Computed values

tetragonal RuNb [P4/mmm], (001)-oriented surface
functional: DFT-r2SCAN
surface energy γ: 2.45 J/m²